Simulation summary

Compound  Theory  Length of the newly formed Rh–O bond in the first product [angstrom]  Rh–O Mayer bond order in the first product (new bond)  Hirshfeld partial charge on the Rh atom of the first product [e]  Distance between the newly bonded H and C atoms in the second product [angstrom]  MBO(H–C) for the new bond in the second product
Rh(CH2CHCH2)(CO)2 + CH3C(O)OH → Rh(CH3C(O)O)(CO)2 + CH3CHCH2 (protonolysis, gas phase)  ωB97X-D3(BJ)  2.09  0.86  0.27  1.10  0.96